| Compound | System | Functional | Remark | Result |
|---|---|---|---|---|
| vitreous In<sub>2</sub>O<sub>3</sub> | reaction In-O + H2 → In-H + H-O of one molecule with one In-O bond, one typical site: 2.24 Å bond, attacked In with 6 O neighbors, leaving O with 4 In neighbors, angles to the bond 97°, 99° and 111° | PBE0-D3(BJ) on r²SCAN+rVV10 geometries | a learned potential made the glass | calculated Γ-point band gap of the cell before the molecule is introduced 2.84 eV; calculated E<sub>g</sub>(Γ) of the cell in the reactant complex 2.89 eV |
| MnCl<sub>2</sub> (10-14) | reaction Mn* + 2 Cl* + PF3(g) → Mn vacancy + MnCl2(PF3)(g) at a top Mn atom (originally bonded to 5 Cl), surface unit cell of 1.58 nm² | ωB97M-V//r²SCAN+rVV10 | not checked against measurements | overall energy of reaction per atom etched 2.83 eV |